We ran PET-MAD-S 1.6+D3(BJ) (machine-learned potential) on Al₂SeS in R3m and found that its second-order elastic constant C44 is 3.97 GPa and its polycrystalline Poisson's ratio ν (Hill average) is 0.243.

When HfNbMo3 in R3m is calculated with MACE-MPA-0 (machine-learned potential), the second-order elastic constant C44 is 106.0 GPa, the polycrystalline Poisson's ratio ν (Hill average) is 0.357, the polycrystalline longitudinal sound velocity is 5.657 km s⁻¹, the speed of sound (shear waves, polycrystal) is 2.664 km s⁻¹ and the Debye temperature derived from elastic moduli is 346.0 K.